Task: estimate the DFT (LDA) result for AgCa2 [I4/mmm].
Answer: formation energy -0.22 eV/atom